Simulation summary

AgYSe2 in P-3m1, #164; r²SCAN; hole effective mass in the ab plane 0.40 m0; c-axis hole mass mh,c 0.66 m0
HgLiNaBr4 in Imma, #74; r2SCAN+rVV10; hole effective mass along [100] 0.99 m0; c-axis hole mass mh,c 2.2 m0; effective mass of holes in the b direction 4.8 m0
SnBi4S7 in Cm, #8; r2SCAN+rVV10; hole eff. mass (2° from c) 0.46 m0; effective mass of holes in the b direction 0.82 m0; hole eff. mass (2° from bc-plane normal) 1.2 m0
C8H20Br2CoO6 in P-1, #2; r2SCAN+rVV10; hole eff. mass (17° from bc-plane normal) 12 m0; hole mass mh at 2° off the b-axis 14 m0